First-principles data

According to r2SCAN, AgAu6Ga (Amm2) has a R at λ = 450 nm of 56 %, a R at λ = 550 nm of 73 %, a R at λ = 633 nm of 80 % and a R at λ = 650 nm of 81 %.
At the r2SCAN level, Ba2Pt4Zn3Sn (P-4m2) shows a R at λ = 450 nm of 44 %, a R at λ = 550 nm of 60 %, a R at λ = 633 nm of 63 % and a R at λ = 650 nm of 63 %.
According to r2SCAN, NbMoCo (Fddd) has a R at λ = 450 nm of 59 %, a R at λ = 550 nm of 62 %, a R at λ = 633 nm of 62 % and a R at λ = 650 nm of 63 %.
According to r2SCAN, CaAu3Ga4 (P4/mmm) has a R at λ = 450 nm of 64 %, a R at λ = 550 nm of 63 %, a R at λ = 633 nm of 66 % and a R at λ = 650 nm of 69 %.